First-principles data

At the DFT (r2SCAN) level, the (11-20) face of BaPdInGa (space group No. 160) (8.9 Å slab) shows an average nearest-neighbor distance of 2.780 Å, a height difference between the highest and lowest nuclei in the film of 7.442 Å and a shortest nearest-neighbor distance of 2.527 Å. At the DFT (r2SCAN) level, the (100) face of TaNbPd (space group No. 129) (4.9 Å slab) shows an average nearest-neighbor distance of 2.685 Å, a height difference between the highest and lowest nuclei in the film of 3.292 Å and a shortest nearest-neighbor distance of 2.656 Å.